Simulation summary

1. CsRbFeBr4 in P-1: r2SCAN+U+rVV10 shifted to the HSE06 gap refractive index at 589 nm for light polarized at 40° to b 1.76, RI at 589 nm (vibration direction 49° from a) 1.76, RI at 589 nm (vibration direction 47° from a) 1.77
2. Sn2InLa2 in P4/mbm, No. 127: r²SCAN shortest Sn–Sn bond length 2.89 Å, d_NN(In–Sn) 3.17 Å, d_NN(La–Sn) 3.25 Å
3. InFeNb2 in P4/mmm, No. 123: r²SCAN modulus of elasticity in shear 66.8 GPa, elastic modulus (E) 174 GPa, Poisson's coefficient ν 0.30, mass per unit volume 8.66 g/cm3, bulk modulus 147 GPa, universal elastic anisotropy index 0.62
4. BiY4Sb2Se in P2/m, No. 10: r2SCAN+rVV10 lightness (L*) 67, a* -2, CIELAB b* 0.00, metric chroma C*_ab 2
5. AlBiTeO6 in P-31c, No. 163: r²SCAN number of 6s electrons per bismuth atom in filled states 1.9, Bi 6s-band center vs. VBM (occupied states) -8.24 eV, number of 6p electrons per bismuth atom in filled states 1.2, Bi 6p-band center vs. VBM (occupied states) -4.37 eV, number of 3p electrons per aluminum atom in filled states 0.6, Al 3p-band center vs. VBM (occupied states) -4.48 eV
6. Al4RhLaSi2 in P4/mmm, No. 123: r²SCAN ⟨V_Bader⟩(La) 21.8 Å3, ⟨V_Bader⟩(Rh) 36.9 Å3, ⟨V_Bader⟩(Al) 8.2 Å3, ⟨V_Bader⟩(Si) 26.9 Å3
7. Mn3ZnC2 in P63/mmc: r²SCAN number of 3d electrons per manganese atom in filled states 5.6, occupied Mn 3d band centre relative to E_F -3.09 eV, number of 3d electrons per zinc atom in filled states 10, occupied Zn 3d band centre relative to E_F -7.34 eV, number of 2p electrons per carbon atom in filled states 3.4, occupied C 2p band centre relative to E_F -5.11 eV
8. K4MnRu4(CO3)8·8H2O in P-1: r2SCAN+U+rVV10 modulus of elasticity in shear 12.2 GPa, elastic modulus (E) 32.4 GPa, Poisson's coefficient ν 0.33, mass per unit volume 2.93 g/cm3, bulk modulus 27.6 GPa, universal elastic anisotropy index 2.6
9. Au5ScY4 in P4/mmm, No. 123: r²SCAN N(E_F) including spin-orbit coupling 0.50 per eV per atom
10. FeRh3Al4 in P4/mmm: r²SCAN resistivity–mean free path product along the worst axis 26.7 ×10⁻¹⁶ Ω m², current spin polarization 13 %
11. GaYK2Br6 in R3, No. 146: r2SCAN+rVV10 cell volume per atom 35.1 Å3/atom
12. Y2IrPd3In2 in P3m1: r²SCAN average QTAIM charge of Y 1.76 e, average QTAIM charge of Ir -1.48 e, average QTAIM charge of Pd -0.94 e, average QTAIM charge of In 0.39 e